Relaxed structures from a DFT study of cleavage through a sheet of Ge on Cu sites in the (100) plane of Cu (Fm-3m); 3.92 Ge per nm² or 1 per 4 primitive cells of the plane, neutral cell, cut between atomic planes 1.79 Å apart

They can include metastable forms, forms that only their symmetry keeps from distorting, and reference structures, such as a clean host or a free molecule. Many lattices were held, and may come from another functional. Learned potentials proposed many of the starting structures, and made any amorphous part.

A slab (31 Cu and 1 Ge atoms), relaxed in r2SCAN with the first 8 atoms held:
32
Lattice="5.0534 0 0 0 5.0534 0 0 0 25" pbc="T T F"
Cu 0 0 11.61
Cu 2.527 0 11.61
Cu 0 2.527 11.61
Cu 2.527 2.527 11.61
Cu 1.263 1.263 13.397
Cu 3.79 1.263 13.397
Cu 1.263 3.79 13.397
Cu 3.79 3.79 13.397
Cu 1.266 1.266 6.296
Cu 3.787 1.266 6.296
Cu 1.266 3.788 6.296
Cu 3.787 3.788 6.296
Cu 0 0 8.027
Cu 2.527 0 8.024
Cu 0 2.527 8.024
Cu 2.527 2.527 8.026
Cu 1.264 1.265 9.82
Cu 3.789 1.265 9.82
Cu 1.264 3.789 9.82
Cu 3.789 3.789 9.82
Cu 0 0 15.186
Cu 2.527 0 15.18
Cu 0 2.527 15.18
Cu 2.527 2.527 15.186
Cu 1.26 1.26 16.971
Cu 3.793 1.26 16.971
Cu 1.26 3.793 16.971
Cu 3.793 3.793 16.971
Cu 2.527 2.527 18.7
Cu 2.527 0 18.76
Cu 0 2.527 18.76
Ge 0 0 18.872

A periodic cell of the crystal with a sheet of the guest (Cu31Ge), relaxed in r2SCAN with its height free:
{"group": "P4/mmm", "cell": {"a": 5.053, "c": 14.492}, "sites": [["Cu", "1a", 0, 0, 0], ["Cu", "1c", 0.5, 0.5, 0], ["Cu", "1d", 0.5, 0.5, 0.5], ["Cu", "2e", 0, 0.5, 0.5], ["Cu", "2f", 0, 0.5, 0], ["Cu", "2g", 0, 0, 0.2464], ["Cu", "2h", 0.5, 0.5, 0.2479], ["Cu", "4i", 0, 0.5, 0.2476], ["Cu", "8r", 0.2504, 0.2504, 0.1236], ["Cu", "8r", 0.2513, 0.2513, 0.3721], ["Ge", "1b", 0, 0, 0.5]]}
